Calculated properties

Compound; Space group; System; Functional; Remark; Result
tetragonal W2NiSi; P4/mmm; -; r2SCAN; -; volume 14 Å³/atom
cubic Cu3PSe4; P-43m; biaxially strained by +0.5% in the (001) plane; PBEsol; -; lowest optical phonon at the zone centre (negative if imaginary) 58.19 cm⁻¹
HfPdSi; C2/m; -; PET-OMAD-S (machine-learned potential); without LO-TO splitting; top optical phonon 462 cm-1
trigonal Cs2Y2S3Te; P3m1; biaxially strained by -3% in the (0001) plane; r2SCAN; -; volume 30 Å³/atom
half-Heusler TaRuSb; -; -; r2SCAN; -; volume 19 Å³/atom
orthorhombic TiRu3O8; Immm; -; vdW-DF; doubtful: it includes the strain energy of another functional's geometry; energy of formation -1.7 eV/atom
orthorhombic SrRu2P2; Fmmm; -; HSE06; -; "density of states within about 0.4 eV of the Fermi level 0.240 states/eV per atom; highest zone-centre vibration of the computed cell 426.6 cm⁻¹"
orthorhombic In2Al2N3As; Cmm2; at 3 GPa; PET-OMat-S (machine-learned potential); without LO-TO splitting; top optical phonon 613 cm-1